Calculated properties

r2SCAN ΔSCF on r2SCAN+rVV10 geometries gives a surface Ti atom (bonded to 5 O, and to Cl of the adsorbate; 0.8 Å below the adsorbate-free surface's top heavy atom; one of 2 alike) beside reacted SiHCl3 (split into Cl2HSi (on O and Ti) and Cl (on Ti)) on bare anatase TiO2(101) (coverage 0.86 per nm²) (remark: its lab check passed, but had no case like this; its calibration, in a metal, may not carry over; other products may be lower; less sure for a transition metal in a compound) a Ti 2p3/2 binding energy (referenced to the vacuum level of the adsorbate-free surface, calibrated to one measured line) of 463.24 eV.